crystal	symmetry	method	result
Nd3PuN4	P2/c	r2SCAN	net non-4f magnetic moment 0.00 μB per formula unit
TbAg2O4	C2/c	r2SCAN	net non-4f magnetic moment 0.00 μB per formula unit
hexagonal Er<sub>12</sub>Re<sub>5</sub>C<sub>15</sub>	P-62m, no. 189	r2SCAN	net non-4f magnetic moment 0.67 μB per formula unit; magnetization excluding 4f moments 0.016 T; P(E<sub>F</sub>) in % without 4f magnetic moments 46
NdUH2Br4	P-6m2	r²SCAN+rVV10	net non-4f magnetic moment 0.00 μB per formula unit
SmScGe	I4/mmm	r2SCAN	net non-4f magnetic moment 0.97 μB per formula unit; magnetization excluding 4f moments 0.16 T; P(E<sub>F</sub>) in % without 4f magnetic moments 45
Er2CrS4	Pca21	r2SCAN	net non-4f magnetic moment 0.00 μB per formula unit
Pr2CuO4	Cmce	r2SCAN	net non-4f magnetic moment 0.00 μB per formula unit
orthorhombic Pr<sub>3</sub>Co<sub>3</sub>Ga	Cmcm, no. 63	r2SCAN	net non-4f magnetic moment 0.00 μB per formula unit
Dy2 Rb2 S6 U1	C2/m, no. 12	r²SCAN+rVV10	net non-4f magnetic moment 0.00 μB per formula unit
β-Nd	-	r2SCAN	net non-4f magnetic moment 0.50 μB per formula unit; magnetization excluding 4f moments 0.16 T; P(E<sub>F</sub>) in % without 4f magnetic moments 21
Ho5Sb3	P63/mcm	r²SCAN+rVV10	net non-4f magnetic moment 0.81 μB per formula unit; magnetization excluding 4f moments 0.044 T; P(E<sub>F</sub>) in % without 4f magnetic moments -12
monoclinic PmBi<sub>2</sub>PuO<sub>8</sub>	C2/m, no. 12	r2SCAN	net non-4f magnetic moment 0.00 μB per formula unit
hexagonal Tm<sub>3</sub>Ni<sub>13</sub>B<sub>2</sub>	P6/mmm, no. 191	r2SCAN	net non-4f magnetic moment 0.00 μB per formula unit
NdCo9Si2	I41/amd	r2SCAN	net non-4f magnetic moment 12.82 μB per formula unit; magnetization excluding 4f moments 1.00 T; P(E<sub>F</sub>) in % without 4f magnetic moments -27
Ga-1212 (Sr2PrCu2GaO7)	-	r²SCAN+U	net non-4f magnetic moment 0.00 μB per formula unit
tetragonal SmMn<sub>2</sub>Ge<sub>2</sub>	I4/mmm, no. 139	r2SCAN	net non-4f magnetic moment 0.00 μB per formula unit
Sm3CoAlS7	P63	r2SCAN	net non-4f magnetic moment 0.00 μB per formula unit
Er1 Fe4 Ge2	P42/mnm, no. 136	r2SCAN	net non-4f magnetic moment 9.83 μB per formula unit; magnetization excluding 4f moments 1.09 T; P(E<sub>F</sub>) in % without 4f magnetic moments -33
Pr2Co14Al3	R-3m	r2SCAN	net non-4f magnetic moment 21.71 μB per formula unit; magnetization excluding 4f moments 0.98 T; P(E<sub>F</sub>) in % without 4f magnetic moments -56
hexagonal Tb<sub>5</sub>Tl<sub>3</sub>	P6<sub>3</sub>/mcm, no. 193	r2SCAN	net non-4f magnetic moment 0.00 μB per formula unit
Dy4FeGa12	Im-3m	r2SCAN	net non-4f magnetic moment 1.89 μB per formula unit; magnetization excluding 4f moments 0.071 T; P(E<sub>F</sub>) in % without 4f magnetic moments -37
quadruple perovskite TmCu3Fe4O12	-	r²SCAN+U	net non-4f magnetic moment 0.00 μB per formula unit
Nd3Ir	Pnma	r2SCAN	net non-4f magnetic moment 0.36 μB per formula unit; magnetization excluding 4f moments 0.035 T; P(E<sub>F</sub>) in % without 4f magnetic moments 7
orthorhombic DyMnGe	Pnma, no. 62	r2SCAN	net non-4f magnetic moment 0.00 μB per formula unit